PET-OMAD-S (machine-learned potential) run on Ag2AlBSe4 (I-4) finished: volume per atom = 21.3 Å^3/atom
MACE-MPA-0 (machine-learned potential) run on BaLa (Cmmm) (remark: doubtful: it relaxed to a cell whose proportions differ from the given one's by over 8%) finished: enthalpy of formation = 0.21 eV per atom